InAlTeS2 (space group Cm)
functional: rVV10
remark: doubtful: the gap is so narrow that the bands may be inverted
hole effective mass mh* harmonically averaged over directions: 1.743 m0

Li2ZnSnS3Se (space group P1)
functional: PBEsol
hole effective mass mh* harmonically averaged over directions: 0.525 m0
G_VRH: 17.37 GPa
Hill-averaged Young's modulus: 45.54 GPa
VRH Poisson's ratio: 0.311
vL (polycrystal): 4.214 km s⁻¹

MgBi2F12 (space group P-1)
functional: r2SCAN+D3(BJ)
remark: doubtful
hole effective mass mh* harmonically averaged over directions: 4.466 m0

Ca3Al3Si2TaO14 (space group P321)
functional: r2SCAN
remark: doubtful
hole effective mass mh* harmonically averaged over directions: 3.032 m0

LiVOsPb (space group F-43m)
functional: r2SCAN
hole effective mass mh* harmonically averaged over directions: 0.562 m0

NiZrO3 (space group R-3)
functional: r2SCAN
remark: doubtful: two programs disagree under PBEsol
hole effective mass mh* harmonically averaged over directions: 1.816 m0

Ti4Pt4In2BiSb (space group I-4)
functional: r2SCAN
hole effective mass mh* harmonically averaged over directions: 0.732 m0
frequency of the highest optical mode at Γ in the computed cell: 258.6 cm⁻¹
Ti2Pt2InSb–Ti2Pt2InBi mixing energy (I-42d endmembers as reference): 0.766 meV/atom

In2SnI4 (space group C2/m)
functional: PBEsol
hole effective mass mh* harmonically averaged over directions: 0.619 m0

LaTaN2S (space group P4mm)
functional: SCAN+rVV10
remark: doubtful
hole effective mass mh* harmonically averaged over directions: 2.636 m0

Na2BiIO6 (space group Fm-3m)
functional: TASK
hole effective mass mh* harmonically averaged over directions: 0.552 m0

LaH2Br (space group R-3m)
functional: r2SCAN+rVV10
hole effective mass mh* harmonically averaged over directions: 0.566 m0

WMoO6 (space group R3m)
functional: N12
remark: doubtful
hole effective mass mh* harmonically averaged over directions: 1.844 m0

CsRbCa2As2 (space group P4mm)
functional: r2SCAN
hole effective mass mh* harmonically averaged over directions: 0.985 m0

Ag2H6As2IBr (space group Pm)
functional: AM05
remark: doubtful
hole effective mass mh* harmonically averaged over directions: 1.170 m0

BeCd2S2Se (space group I-4m2)
functional: PBEsol
hole effective mass mh* harmonically averaged over directions: 0.313 m0
G_VRH: 22.57 GPa
Hill-averaged Young's modulus: 60.86 GPa
second-order elastic constant C11: 100.5 GPa
second-order elastic constant C12: 36.54 GPa

Na2Sn2O5 (space group C2/m)
functional: r2SCAN+D3(BJ)-ATM
remark: doubtful
hole effective mass mh* harmonically averaged over directions: 3.315 m0